Computed values

trirutile-type nickel tantalate, point defect Ag_Ta, 1 out of 8 / PBEsol+DMFT / largest persistent d-electron local moment in the paramagnet 1.839 μ_B / largest instantaneous d-shell magnetic moment 1.885 μ_B
BaWFeP2 [I-4m2] / PBEsol+DMFT / largest persistent d-electron local moment in the paramagnet 1.356 μ_B / largest instantaneous d-shell magnetic moment 2.084 μ_B / ratio of the quasiparticle effective mass to the band mass 2.119
BaCuO6I [P312] / PBEsol+DMFT / largest persistent d-electron local moment in the paramagnet 1.587 μ_B / largest instantaneous d-shell magnetic moment 1.677 μ_B
HfPdSi (10-10) surface [P-62m], 7.6 Å slab / PBEsol+DMFT / largest persistent d-electron local moment in the paramagnet 0.009 μ_B / largest instantaneous d-shell magnetic moment 0.815 μ_B / ratio of the quasiparticle effective mass to the band mass 1.006